Simulation summary

Task: estimate the r²SCAN result for La₆Ce₃N₁₀ (C2/m).
Answer: V/N 18.6 Å^3/atom

Task: estimate the r2SCAN+rVV10 result for (H₃O)₃(N₂O₅)(NO₃)₃ (P1).
Answer: V/N 10.2 Å^3/atom

Task: estimate the r²SCAN result for K₂Sr₂Mg₅TiSnSb₆TeO₃₀ (P3).
Answer: V/N 13.1 Å^3/atom

Q: What does r2SCAN+rVV10 give for Li₃Sb₄O₁₂ (P1̄)?
A: The V/N is 11.7 Å^3/atom.